First-principles data

Compound & Symmetry & Case & Method & Remark & Result \\
\hline
GeSi$_{4}$C$_{5}$ & #119 & - & mBJ & - & computed band gap 2.32 eV \\
CuAuSn & #139 & +1.5% biaxial strain in the (001) plane & r2SCAN meta-GGA & - & computed band gap 0.00 eV \\
SrZnO$_{2}$ (strontium zinc oxide) & #166 & - & PET-OMAD-S (machine-learned potential) & - & lowest optical phonon at the zone centre (negative if imaginary) 128.8 cm⁻¹ \\
CsAgCdSe2 & Cmme & - & r2SCAN meta-GGA & - & energy of formation -0.85 eV/atom \\
CoFe$_{2}$Cu$_{2}$ & #10 & - & AM05 & - & net moment 1.35 μB/atom \\
Mg$_{4}$ZnS$_{2}$Se$_{3}$ & #44 & - & HISS & - & computed smallest direct gap 4.080 eV \\
YHBrI & #186 & +2% uniaxial strain along [0001] & HSE06+D3 & - & lattice constant a 3.896 Å; lattice constant c 15.39 Å; density 4.869 g/cm³; mean distance to the nearest neighbour 2.625 Å; shortest distance from Y to its first shell of neighbours 2.250 Å; longest distance from Y to its first shell of neighbours 2.250 Å \\
HfPtS$_{4}$ & #164 & +1% biaxial strain in the (0001) plane & rVV10 & - & volume 21.3 Å³/atom \\
CuTi$_{2}$As$_{3}$ & #115 & - & HSE06 hybrid DFT & - & volume 15.9 Å³/atom \\
Nb$_{2}$IrCo$_{5}$ & #38 & - & HSE06 hybrid DFT & - & computed band gap 0.00 eV \\
LiGaSeS & #24 & +1.5% biaxial strain in the (001) plane & DFT (PBEsol) & - & lowest optical phonon at the zone centre (negative if imaginary) 84.25 cm⁻¹; mean electronic relative permittivity 5.521; long-wavelength refractive index (mean over directions) 2.350 \\
TaTiSiC$_{3}$ & #156 & - & HSE06 hybrid DFT & - & volume 12.4 Å³/atom \\
Gd$_{3}$TiO & #115 & on the lattice of Gd3ZrO & r2SCAN meta-GGA & - & net moment 0.38 μB/atom \\
In$_{2}$AlBAs$_{4}$ & #38 & - & r2SCAN meta-GGA & without LO-TO splitting & top optical phonon 521 cm-1 \\
NaICl2 & C2/c & +2% biaxial strain in the (001) plane & HSE06 hybrid DFT & - & lowest optical phonon at the zone centre (negative if imaginary) 32.17 cm⁻¹ \\
Cs$_{2}$Pd$_{2}$PtSe$_{4}$ & #69 & - & DFT (PBEsol) & - & computed smallest direct gap 1.195 eV \\